Computed values

Crystal	Space group	System	Method	Remark	Result	experiment
tetragonal FePt(101)/tetragonal MgH₂(101) interface	-	-	r2SCAN+rVV10	this method failed a lab check: work of separation	work of separation 2.08 J/m²	-
perovskite CaSnO₃(001)/spinel Co₃O₄(110) interface, fit 2	-	-	r2SCAN+rVV10	-	work of separation 2.56 J/m²; shortest distance across 1.85 Å; interface dipole -1.07 eV	-
SiO₂	Pn3̄m, no. 224	-	DD-r2SCANH	-	calculated band gap 8.88 eV	SiO2 (phase not stated): band gap = 9.0 eV (indirect)
Er contact to ZnTe(001)	-	-	r2SCAN with HSE06 band edges	this method failed a lab check: a barrier's change between two contacts on one III–V crystal; this method failed a lab check: a barrier's change between two nitrides or other such compounds on Si or Ge; 4f levels left out	electron barrier 0.771 eV; hole barrier 1.19 eV	-
tetragonal SnO₂(100) covered by fergusonite GdNbO₄(110)	-	-	r2SCAN+rVV10 with HSE06 band edges	4f levels left out	valence offset (film less substrate) 1.10 eV; conduction offset (film less substrate) 3.43 eV	-
fcc Pt(100)/cubic LaSb(100) interface, fit 2	-	-	r2SCAN+rVV10	-	work of separation 3.06 J/m²; shortest distance across 2.61 Å; contact potential 1.85 eV	-
Fm-3m LiI(110) on Aea2 Si2CN4(100)	-	-	r2SCAN+rVV10 with HSE06 band edges	-	valence offset (film less substrate) 1.18 eV; conduction offset (film less substrate) 0.374 eV	-
P-6m2 MoP(10-11) on Fm-3m SrS(100)	-	-	r2SCAN+rVV10 with HSE06 band edges	this method failed a lab check: a barrier's change between two metals on one substrate	electron barrier 0.818 eV; hole barrier 2.60 eV	-
SnSe₂/CdPSe₃ bilayer	-	-	r2SCAN+rVV10	-	binding energy 12.4 meV/Å²; spacing 3.55 Å; interface dipole 0.0404 eV	-
trigonal ZrS₂(0001)/trigonal SnS₂(0001) interface	-	-	r2SCAN+rVV10	-	work of separation 0.298 J/m²; shortest distance across 3.64 Å; interface dipole -0.0141 eV	-
InGaTeO6	P321	-	r2SCAN+rVV10	-	shear modulus 83 GPa; Young's modulus 216 GPa	-
WSeTe/WS₂ bilayer	-	-	r2SCAN+rVV10	-	binding energy 17.9 meV/Å²; spacing 3.69 Å; interface dipole -0.0882 eV	-
In contact to Ge(110)	-	-	r2SCAN meta-GGA	-	interface energy 0.405 J/m²	-
Hf₃Si₂ contact to BAs(001)	-	-	r2SCAN with HSE06 band edges	this method failed a lab check: a barrier's change between two contacts on one III–V crystal; this method failed a lab check: a barrier's change between two nitrides or other such compounds on Si or Ge	electron barrier 1.40 eV; hole barrier 0.361 eV	-
P63/mmc GaS(0001) on Ibam SiSe2(010)	-	-	r2SCAN+rVV10 with HSE06 band edges	-	valence offset (film less substrate) 0.264 eV; conduction offset (film less substrate) -0.115 eV	-
Cu contact to Si(001)	-	-	r2SCAN with HSE06 band edges	-	electron barrier 0.502 eV; hole barrier 0.617 eV	Cu on Si: Schottky barrier for electrons = 0.58 eV (300 K, n-type), Schottky barrier for holes = 0.46 eV (300 K)
body-centered tetragonal In(001)/cubic CuI(100) interface, fit 4	-	-	r2SCAN+rVV10	this method failed a lab check: work of separation	work of separation 0.545 J/m²	-
fcc Pt(100)/cubic BaO(100) contact	-	-	r2SCAN+rVV10 with HSE06 band edges	this method failed a lab check: a barrier's change between two metals on one substrate	electron barrier 0.873 eV; hole barrier 2.35 eV	-
α2-Ti₃Al(0001)/cubic NaBr(100) interface	-	-	r2SCAN+rVV10	-	shortest distance across 2.78 Å; interface dipole 1.91 eV	-
Fm-3m KF(100) on I-42d CuAlS2(101)	-	-	r2SCAN+rVV10 with HSE06 band edges	-	valence offset (film less substrate) -2.35 eV; conduction offset (film less substrate) 2.91 eV	-
tetragonal Rb₂HgO₂(001) covered by cubic RbBr(110)	-	-	r2SCAN+rVV10 with HSE06 band edges	-	valence offset (film less substrate) -1.66 eV; conduction offset (film less substrate) 0.308 eV	-
Fm-3m NaF(100) on P42/mmc PtS(001), fit 2	-	-	r2SCAN+rVV10 with HSE06 band edges	-	valence offset (film less substrate) -1.99 eV; conduction offset (film less substrate) 5.28 eV	-
Ti₂Ga₂O₇	P2/m, no. 10	-	r2SCAN meta-GGA	-	net moment 0.00 μB per atom	-
TiZr on an Al₂O₃ substrate	-	-	r2SCAN meta-GGA	a learned potential made the glass	work function of the parted electrode 3.45 eV; unrelaxed work of separation 3.82 J/m²	-
cubic AlP(110) covered by rhombohedral BaSnF₆(112̄0)	-	-	r2SCAN+rVV10 with HSE06 band edges	-	valence offset (film less substrate) -5.90 eV; conduction offset (film less substrate) -0.418 eV	-
PbHfₓGe₁₋ₓO₃ (x = 0.25)–NaSbO₃ heterointerface grown on LaAl₀.₅Ga₀.₅O₃(001)	-	-	a dielectric-dependent hybrid with spin–orbit coupling	this method failed a lab check: barrier for electrons	electron barrier from the first layer into the second -1.15 eV	-
Fm-3m BaF2(110) on Fm-3m KCl(100), fit 3	-	-	r2SCAN+rVV10	-	work of separation 0.292 J/m²; shortest distance across 2.68 Å; interface dipole -0.0103 eV	-
trigonal HfSe₂(0001)/orthorhombic Sr₂SnS₄(010) interface	-	-	r2SCAN+rVV10	-	work of separation 0.264 J/m²; shortest distance across 3.21 Å; interface dipole 0.289 eV	-
SnIn₂MgN₄	Pmn2₁, no. 31	(230)-oriented surface	r2SCAN meta-GGA	-	surface energy 1.55 J/m²	-
P-4m2 CdZnTe2(100) [zincblende (110)] on R-3m RbLaO2(10-14)	-	-	r2SCAN+rVV10	-	work of separation 0.450 J/m²; shortest distance across 1.87 Å; interface dipole 1.69 eV	-
fcc Rh(100)/sulvanite-type Cu₃TaTe₄(100) interface	-	-	r2SCAN+rVV10	-	shortest distance across 2.57 Å; interface dipole 0.629 eV	-
hexagonal CdS(112̄0)/spinel ZnAl₂S₄(100) interface	-	-	r2SCAN+rVV10	-	work of separation 0.978 J/m²; shortest distance across 2.22 Å; interface dipole -1.15 eV	-